Simulation summary

gaseous Mo(OH)3⁺ (triplet, cation of: trihydroxomolybdenum) was studied in ωB97X-D3(BJ) (remark: a ground state's spin is unsure), where its distance from the Mo centre to the nearest ligand O atom equals 1.790 Å, its center-to-ligand d_max(Mo–O) equals 1.826 Å, its smallest O–Mo–O bond angle equals 111 degrees and its largest angle subtended at Mo by two O atoms equals 138 degrees.

gaseous MoO2Cl2(OH2)⁻ (doublet, in loosely held pieces, anion of: aquadichlorodioxomolybdenum) was studied in ωB97X-D3(BJ), where its distance between the closest pair of molybdenum and oxygen atoms equals 1.703 Å and its distance between the closest pair of molybdenum and chlorine atoms equals 2.342 Å.

Within ωB97X-D3(BJ), gaseous Mo(OAc)3⁺ (triplet, cation of: tris(acetato)molybdenum) is found to have a distance from the Mo centre to the nearest ligand O atom of 1.969 Å, a center-to-ligand d_max(Mo–O) of 2.131 Å, a smallest O–Mo–O bond angle of 63 degrees and a largest angle subtended at Mo by two O atoms of 165 degrees.

Within ωB97X-D3(BJ), gaseous MoO2(OiPr) (name: isopropoxodioxomolybdenum) is found to have a distance from the Mo centre to the nearest ligand O atom of 1.681 Å, a center-to-ligand d_max(Mo–O) of 1.852 Å, a smallest O–Mo–O bond angle of 113 degrees and a largest angle subtended at Mo by two O atoms of 119 degrees.

gaseous MoO(OH)2⁺ (doublet, cation of: dihydroxooxomolybdenum) was studied in ωB97X-D3(BJ), where its distance from the Mo centre to the nearest ligand O atom equals 1.629 Å, its center-to-ligand d_max(Mo–O) equals 1.798 Å, its smallest O–Mo–O bond angle equals 114 degrees and its largest angle subtended at Mo by two O atoms equals 118 degrees.

gaseous MoO2F2⁺ (doublet, cation of: difluorodioxomolybdenum) was studied in ωB97X-D3(BJ), where its distance from the Mo centre to the nearest ligand O atom equals 1.639 Å, its center-to-ligand d_max(Mo–O) equals 1.783 Å, its Mo(center)–F(ligand) distance equals 1.781 Å, its ∠F–Mo–F equals 115 degrees, its θ_min(F–Mo–O) equals 110 degrees and its largest fluorine–molybdenum–oxygen bond angle equals 111 degrees.

Within ωB97X-D3(BJ), gaseous MoOCl(OtBu)⁺ (doublet, cation of: (tert-butoxo)chlorooxomolybdenum) is found to have a distance from the Mo centre to the nearest ligand O atom of 1.633 Å, a center-to-ligand d_max(Mo–O) of 1.756 Å, a r(Mo-Cl) of 2.194 Å, a θ_min(Cl–Mo–O) of 113 degrees, a largest chlorine–molybdenum–oxygen bond angle of 117 degrees and a ∠O–Mo–O of 112 degrees.

Within ωB97X-D3(BJ), gaseous MoO2(OEt) (name: ethoxodioxomolybdenum) is found to have a distance from the Mo centre to the nearest ligand O atom of 1.681 Å, a center-to-ligand d_max(Mo–O) of 1.854 Å, a smallest O–Mo–O bond angle of 113 degrees and a largest angle subtended at Mo by two O atoms of 120 degrees.